crystal & space group & case & method & remark & result & measured \\
\hline
ordered BeAs$_{0.5}$P$_{3.5}$ & P1 & - & evGW0@r²SCAN & doubtful: the step to a band edge, which was taken from another method's bands, may not hold here & computed smallest direct gap 0.534 eV & - \\
Ge5Si3 & Cm & - & optB88-vdW & doubtful: it includes the strain energy of another functional's geometry & energy of formation 0.05 eV per atom & - \\
Zr$_4$GeC$_2$S & P-6m2 & - & PBEsol & - & bulk modulus 166 GPa & - \\
W$_2$Si$_3$C$_5$ & R3m & - & PET-OMAD-S (machine-learned potential) & - & lowest optical phonon at the zone centre (negative if imaginary) 59.78 cm⁻¹ & - \\
As$_3$PSe$_6$ & Pm & - & BEEF-vdW & - & energy of formation -0.06 eV per atom & - \\
Ta4SbC2As & P-6m2 & - & SCAN & - & density of states within about 0.2 eV of the Fermi level 0.378 states/eV per atom & - \\
ordered Cd$_{0.25}$Zn$_{0.75}$Se & P-4m2 & (110) biaxial strain, ε = -0.75% & r2SCAN & - & volume 24.0 Å³ per atom & - \\
hexagonal GaTe & P6$_3$/mmc & - & r²SCAN+D3(BJ) & - & lattice constant a 4.069 Å; lattice constant c 17.01 Å; density 5.376 g/cm³; mean distance to the nearest neighbour 2.544 Å; shortest distance from Te to its first shell of neighbours 2.664 Å; longest distance from Te to its first shell of neighbours 2.664 Å & a = 4.06, c = 16.96 Å (GaS type); GaTe (monoclinic, C2/m): density = 5.44 g/cm³ \\
LaAuGa3 & I4mm & - & LAK & - & density of states within about 0.2 eV of the Fermi level 0.263 states/eV per atom & - \\
CaZnGeS$_4$ & I-4 & - & PET-OMat-S+D3(BJ) (machine-learned potential) & - & bulk modulus 40 GPa & - \\
AlInSbBi & Pmm2 & - & r2SCAN & - & lowest optical phonon at the zone centre (negative if imaginary) 42.47 cm⁻¹ & - \\
Li$_5$CdCu$_4$ & Cmmm & - & r2SCAN & - & volume 14.3 Å³ per atom & - \\
Ba$_3$Be$_3$As$_2$PH$_3$ & R3 & - & HSE06 & - & computed band gap 2.10 eV & - \\
CoNiF2Br2 & Pm & - & PBEsol+DMFT & - & largest lasting moment of a d shell in the paramagnet 2.913 μB; largest instantaneous moment of a d shell 2.929 μB & - \\
ordered In$_{0.75}$Al$_{0.25}$As$_{0.5}$Sb$_{0.5}$ & P3m1 & - & PBEsol & - & energy of formation -0.12 eV per atom & - \\
Cu$_3$Au$_2$Sn & C2/m & (010) biaxial strain, ε = -1% & PET-OMAD-S (machine-learned potential) & - & lowest optical phonon at the zone centre (negative if imaginary) 72.16 cm⁻¹ & - \\
CsNa$_2$As & R-3m & - & HSE06 & - & computed band gap 0.64 eV & - \\
Cu$_2$ZnSnS$_4$ & P-42m & (001) biaxial strain, ε = -2.4% & r2SCAN & - & lowest optical phonon at the zone centre (negative if imaginary) 67.35 cm⁻¹ & - \\
CuSiP$_2$ & P-4m2 & - & LDA & - & lowest optical phonon at the zone centre (negative if imaginary) 128.1 cm⁻¹ & - \\
Al3As2Sb & Imm2 & +1.5% biaxial strain in the (010) plane & r2SCAN & - & volume 25.5 Å³ per atom & - \\
ordered Zn$_{0.75}$Hg$_{0.25}$S & P-43m & - & PBEsol & - & volume 20.7 Å³ per atom & - \\
Ba2Zn4AlGaSn2 & Amm2 & - & PBEsol & - & longitudinal speed of sound in a polycrystal 3.815 km/s; transverse speed of sound in a polycrystal 2.127 km/s; elastic Debye temperature 247.5 K & - \\
Zr$_2$Zn$_2$GaSn & P-6m2 & - & optPBE-vdW & - & density of states within about 0.2 eV of the Fermi level 0.326 states/eV per atom & - \\
BaPdSi3 & I4mm & - & WC & - & density of states within about 0.2 eV of the Fermi level 0.367 states/eV per atom & - \\